Calculated properties

formula  case  theory  remark  harmonic wavenumber [cm-1]  harmonic wavenumber with D in place of H [cm-1]
a-SiO2 surface at a coverage of 4.1 OH/nm²  band of the antisymmetric Si-O stretch of OH bonded to Si (mixed with the bend of OH bonded to Si; one mode per cell) at the reacting site after the step O-H* + SiMe3Cl → O-SiMe3* + HCl, slab model with a cell area of 1.5 nm²  r²SCAN+rVV10  such values missed their lab check in r2SCAN+rVV10; one small patch, and a learned potential made the glass; the product may have lower forms  1041  1002